Task: estimate the PBEsol result for cubic Fe in #229 (under uniaxial tension along [110], all other stress components relaxed).
Answer: magnetic moment per 1-atom cell at 0% tensile strain 2.1 μ_B, magnetic moment per 1-atom cell at 1% tensile strain 2.11 μ_B, magnetic moment per 1-atom cell at 2.5% tensile strain 2.12 μ_B, magnetic moment per 1-atom cell at 5% tensile strain 2.16 μ_B, magnetic moment per 1-atom cell at 7.5% tensile strain 2.2 μ_B and magnetic moment per 1-atom cell at 10% tensile strain 2.23 μ_B

Task: estimate the r2SCAN result for an ordered alloy with Mn on 1 of 16 Cu sites in Cu in #225 (Cu15Mn (neutral, Im-3m), loaded in tension along [110] with the transverse and shear stresses relaxed).
Answer: magnetic moment per 16-atom cell at 7.5% tensile strain 4.35 μ_B, magnetic moment per 16-atom cell at 8.1% tensile strain 4.36 μ_B, magnetic moment per 16-atom cell at 8.8% tensile strain 4.36 μ_B and magnetic moment per 16-atom cell at 10% tensile strain 4.36 μ_B